Calculated properties

formula & space group & method & compression modulus [GPa] \\
\hline
Y$_2$PtAs$_2$ & P6$_3$mc, No. 186 & r2SCAN meta-GGA & 100 \\
ThCo & I4$_1$/amd, No. 141 & r2SCAN meta-GGA & 103 \\